Computed values

| Crystal | System | Functional | Remark | Bulk-to-free-surface segregation energy of an interstitial solute, bulk MoSi2 to MoSi2 fracture surface (negative ⇒ segregation favoured) [eV] |
|---|---|---|---|---|
| interstitial B at the coincidence interface of tetragonal MoSi2(110) with Ti(0001) | one solute atom per 0.71 nm², matched at 4:9 surface cells, rotated by 0.1°, Ti strained by 2.8% and 2.5% | r2SCAN | not checked against measurements; an idealized interface, with no sites tried inside the Ti; a lower, rearranged form isn't counted; the conductor would break within itself first | -1.46 |